Simulation summary

formula	space group	case	method	remark	result
zinc-blende ZnSe	F-43m	As on Se's site, net spin 0 μB at charge +1 and 1 μB at charge 0	r2SCAN	one charge would lose its carrier to a band; this method missed its lab check	transition level above valence band (+1/0) -0.36 eV; transition level below conduction band (+1/0) 2.23 eV
wurtzite GaN	P6_3mc, no. 186	H_i–Be_Ga, charge 0, atom: N with 1 Be at 1.70 Å and 3 Ga at 1.95 to 1.97 Å, 1.7 Å from the defect	r2SCAN	-	Bader charge of N (ground state) -1.79 e; change in the Bader charge of N (from the perfect crystal) -0.18 e
GaAs	F-43m, no. 216	ordered alloy with tellurium at a site fraction x = 1/8 on the arsenic sublattice, neutral Ga8As7Te cell of symmetry F-43m, in tension along [111], other stresses relaxed	r2SCAN	-	distance between the Ga-Te neighbours that the load stretches most (at 0% tensile strain) 2.700 Å; distance between the Ga-Te neighbours that the load stretches most (at 1% tensile strain) 2.706 Å; distance between the Ga-Te neighbours that the load stretches most (at 2.5% tensile strain) 2.727 Å; distance between the Ga-Te neighbours that the load stretches most (at 5% tensile strain) 2.770 Å; distance between the Ga-Te neighbours that the load stretches most (at 7.5% tensile strain) 2.832 Å; distance between the Ga-Te neighbours that the load stretches most (at 10% tensile strain) 2.907 Å
fluorinated monoclinic HfO2(-111), with 18.3 F per nm²	-	O atom (bonded to C, and to Hf of the surface) of intact adsorbed W(CO)6, coverage 0.76 per nm²	r2SCAN ΔSCF on r2SCAN+rVV10 geometries	its lab check passed, but had no case like this; the surface is metastable, as it has a lower form; a bond of the surface opens	core-level O 1s binding energy (from the vacuum level of the adsorbate-free surface, calibrated to one measured line) 539.70 eV; core-level O 1s binding-energy shift (relative to the substrate's own line) 1.86 eV; initial-state part of the O 1s shift (relative to the substrate's own line) 1.49 eV; final-state (screening) part of the O 1s shift (relative to the substrate's own line) 0.37 eV
interstitial O near the a-Al2O3/a-SiO2 interface	-	2.7 Å into the amorphous Al2O3 from interface 1, bonded to 1 Al + 1 Si at charge 0, bonded to 3 Al at charge -2	r2SCAN	one site in one model; one charge is only metastable; includes a wider rearrangement of the stack; not converged with the cell's size; its depth differs with its charge; the same calculation in HSE06 missed its lab check	transition level above valence band of amorphous Al2O3 (-1/-2) -0.29 eV
gaseous ScEt2(NH2)	-	name: amidodiethylscandium	G0W0@ωB97X-D3(BJ)//ωB97X-D3(BJ)	not checked against measurements	binding energy of occupied level 1 (counted from the highest, with levels of like energy grouped) 8.1 eV; binding energy of occupied level 2 (counted from the highest, with levels of like energy grouped) 8.5 eV; binding energy of occupied level 3 (counted from the highest, with levels of like energy grouped) 9.0 eV; binding energy of occupied level 4 (counted from the highest, with levels of like energy grouped) 12.1 eV; binding energy of occupied level 5 (counted from the highest, with levels of like energy grouped) 12.3 eV; binding energy of occupied level 6 (counted from the highest, with levels of like energy grouped) 12.4 eV
amorphous In-Zn-O with In:Zn = 2:1	-	In atom (bonded to 5 O; 2.93 Å from the defect) at an O vacancy (charge +2; the missing O was bonded to 2 In and 1 Zn; nearest metals Zn at 1.5 Å, In at 2.1 Å, Zn at 2.7 Å, In at 2.9 Å and Zn at 3.1 Å)	HSE06 on r2SCAN geometries	such values missed their lab check, which had only other elements; a learned potential made the glass; the sign means little, as η is near 1	quadrupole coupling C_Q of ¹¹⁵In -251 MHz
polar orthorhombic (Pca21) Hf0.5Zr0.5O2 with La on 6.25% of the cation sites and Ta on 6.25% of the cation sites	-	(001) film at -2% biaxial strain, one quasi-random Hf14Zr14La2Ta2O64 cell, uniform polarization reversal through the tetragonal structure	HSE06 on r2SCAN+rVV10 geometries	not checked against measurements	switching barrier 38.9 meV per formula unit
NbAl3	I4/mmm	Ni migration by the vacancy mechanism, on Al's site, paired with a vacancy of Al	optB86b-vdW on r2SCAN geometries	the same calculation in r2SCAN missed its lab check	activation energy of diffusion at a fixed vacancy concentration 1.92 eV
elementary step Si3H8* → SiH3SiH2SiH2* + H* on the Si termination of tetragonal WSi2(112) at 18.5 nm⁻² W precoverage	-	1.24 nm² cell	rev-vdW-DF2	this method missed its lab check on clean surfaces' barriers; an adsorbate has partly split; an adsorbed state may be short-lived; the layer is metastable; no saddle, as the path falls straight to the products; a reactant or product has no intact minimum; further bonds break past the saddle	energy of the proposed path's top above the separately adsorbed products 0.16 eV
Ru	Fm-3m, no. 225	in shear on (001) along [110], other stresses relaxed	r2SCAN	past the first instability in r2SCAN	distance between the Ru-Ru neighbours that the load stretches most (at 7% shear strain) 2.753 Å; distance between the Ru-Ru neighbours that the load stretches most (at 10.5% shear strain) 2.799 Å; distance between the Ru-Ru neighbours that the load stretches most (at 14% shear strain) 2.848 Å; distance between the Ru-Ru neighbours that the load stretches most (at 17.5% shear strain) 2.899 Å; distance between the Ru-Ru neighbours that the load stretches most (at 21% shear strain) 2.954 Å; distance between the Ru-Ru neighbours that the load stretches most (at 24.5% shear strain) 3.010 Å
(-111)-oriented monoclinic ZrO2 after surface hydroxylation (4.5 × 10¹⁴ OH/cm² in bridging sites)	-	surface O atom (bonded to 3 Zr, and to Si of the adsorbate; 1.0 Å below the adsorbate-free surface's top heavy atom) beside intact adsorbed trisilylamine, coverage 0.75 per nm²	r2SCAN+rVV10	-	shortest bond length O-Zr 2.19 Å; longest bond length O-Zr 2.33 Å; bond length O-Si (to the adsorbate) 1.82 Å